Computed values

Task: estimate the r2SCAN+rVV10 result for the reaction Hf(NMe2)4 → C8H23HfN4* + H* (by C-H scission, on the surface's metal atoms; Hf(NMe2)4 = tetrakis(dimethylamido)hafnium) at a full inhibitor layer of aniline (bound by aniline → C6H6N* + ½ H2; 3.5 per nm²), less one molecule per cell, on (110) face of tungsten with a half monolayer of atomic oxygen adsorbed in threefold hollow positions (2×1 periodicity) (1.70 nm² surface unit cell).
Answer: Bader net atomic charge of the reacting W at the saddle point 0.72 e, Bader net atomic charge of the reacting C at the saddle point 0.60 e and Bader net atomic charge of the reacting H at the saddle point -0.29 e

Task: estimate the optB88-vdW//r2SCAN+rVV10 result for tricarbonyl(cycloheptatriene)molybdenum adsorbed on a full inhibitor layer of ethanol (bound by EtOH → C2H5O* + ½ H2; 6.7 per nm²) on pristine TiN(100) (1.78 nm² surface unit cell) (remark: not checked against measurements; its electronic state is in doubt).
Answer: adsorption energy for molecular (undissociated) adsorption, negative if favourable -0.62 eV

Task: estimate the optB88-vdW//r2SCAN+rVV10 result for HfCl4 adsorbed on a full inhibitor layer of aniline (bound by aniline → C6H6N* + ½ H2; 4.0 per nm²), less one molecule per cell, on Ru(0001) with a (2×2) overlayer of 0.25 ML O in hcp hollow sites (1.76 nm² surface unit cell) (remark: not checked against measurements).
Answer: adsorption energy for molecular (undissociated) adsorption, negative if favourable -2.05 eV

Task: estimate the ωB97M-V//r2SCAN+rVV10 result for tetraisopropoxohafnium adsorbed on a full inhibitor layer of bis(dimethylamino)dimethylsilane (bound by SiMe2(NMe2)2 + H* → SiC4H12N* + C2H7N; 1.7 per nm²) on OH-terminated amorphous HfO<sub>2</sub> (6.7 OH nm⁻²) (1.19 nm² surface unit cell) (remark: not checked against measurements; crowded by its periodic images; one patch of a glass that a learned potential made).
Answer: adsorption energy for molecular (undissociated) adsorption, negative if favourable -1.14 eV

Q: What does transition-state theory on rev-vdW-DF2//r2SCAN+rVV10 give for the reaction [C4H9S]* + Ru(EtCp)(dmpd) → dmpd* + [C4H9S]Ru(EtCp) (Ru(EtCp)(dmpd) = (2,4-dimethylpentadienyl)(ethylcyclopentadienyl)ruthenium) at a full inhibitor layer of butanethiol (bound by BuSH → C4H9S* + ½ H2; 6.1 per nm²) on clean (111) surface of copper (A = 1.48 nm², P = 10 Pa) (remark: not checked against measurements; a surface atom is drawn up, over an unknown barrier; an inhibitor lifts off the surface, over an unknown barrier; from a constrained structure, not a true saddle; its electronic state is in doubt; the final products' energy is unknown; with estimated vibrations)?
A: The log₁₀ of the net reaction rate per surface site (s⁻¹) at 150 °C, side reactions ignored is -51.9, the log₁₀ of the net reaction rate per surface site (s⁻¹) at 250 °C, side reactions ignored is -42.2 and the log₁₀ of the net reaction rate per surface site (s⁻¹) at 350 °C, side reactions ignored is -35.6.

Task: estimate the transition-state theory on HSE06-D3(BJ)//r2SCAN+rVV10 result for the reaction O-H* + Ru(acac)2(CO)2 → O-Ru(acac)(CO)2* + Hacac (Ru(acac)2(CO)2 = bis(acetylacetonato)dicarbonylruthenium) at a full inhibitor layer of acetic acid (bound by AcOH + OH* → C2H3O2* + H2O; 0.7 per nm²) on methyl-terminated amorphous SiO<sub>2</sub> with residual OH (2.8 Si-CH<sub>3</sub> and 1.4 OH per nm²), a model of SiOCH (A = 1.45 nm², P = 10 Pa) (remark: not checked against measurements; from a constrained structure, not a true saddle; one patch of a glass that a learned potential made; the slab may have a lower form; the top may be a constrained point on the way into the layer; with estimated vibrations).
Answer: log10 of the rate constant of the reverse reaction in s⁻¹ at 250 °C 8.2 and log10 of the reactive sticking probability at 250 °C -17.2